| formula | symmetry | case | functional | remark | calculated min. direct gap [eV] |
|---|---|---|---|---|---|
| barium gallium tin antimonide BaGaSnSb3 | #11 | (010) surface plane, d_slab = 9.0 Å | DFT-HSE06 | doubtful: the gap is so narrow that the bands may be crossed or inverted | 0.063 |